Calculated properties

NiSi (Pnma), 0.2 at.% excess Ni | PBEsol + dilute-defect thermodynamics (remark: the same calculation in r2SCAN missed its lab check on diffusion in compounds; a lower path may exist) | Q_eff (Ni vacancy, ∥ c, 300 °C), formation plus migration: 4.67 eV | total effective activation energy Q_c for diffusion parallel to the c axis by the Ni antisite/vacancy defect pair at 300 °C, sum of formation and migration terms: 2.49 eV | total effective activation energy Q_c for diffusion parallel to the c axis by the Si antisite/vacancy defect pair at 300 °C, sum of formation and migration terms: 8.31 eV | effective diffusion activation energy parallel to c at 300 °C, divacancy mechanism, including formation and migration terms: 3.53 eV